Q: What does RPBE//rev-vdW-DF2 give for the reaction AlH3(N(CH3)3)* → AlH2(N(CH3)3)* + H* on Ir(111) precovered with 11.6 F per nm² (1.03 nm² cell) (remark: it may split as it lands; the saddle has no imaginary mode on a rigid slab)?
A: The activation energy (E_a) relative to the adsorbed reactant state is 0.14 eV.

Q: What does rev-vdW-DF2 give for CH3CO* → CH2CO* + H* on Ru(10-15) (remark: this method missed its lab check)?
A: The activation energy (E_a) relative to the adsorbed reactant state is 0.39 eV.